Task: estimate the r2SCAN+rVV10 result for the reaction O-H* + Ru(EtCp)2 → O-Ru(EtCp)* + EtCpH (Ru(EtCp)2 = bis(ethylcyclopentadienyl)ruthenium) at a full inhibitor layer of benzotriazole (bound by benzotriazole + OH* → C6H4N3* + H2O; 2.1 per nm²), less one molecule per cell, on amorphous SiO₂ with 4.1 OH/nm² (1.45 nm² of surface per supercell) (remark: one patch of a glass that a learned potential made; the reference layer relaxed to a lower form; the slab has a lower form).
Answer: reacting H-C distance at the transition state 1.36 Å, reacting Ru-O distance at the transition state 3.82 Å, reacting O-H distance at the transition state (shortest of 3) 1.01 Å, reacting O-H distance at the transition state (longest of 3) 1.50 Å, reacting Ru-C distance at the transition state (shortest of 5) 2.17 Å and reacting Ru-C distance at the transition state (longest of 5) 2.21 Å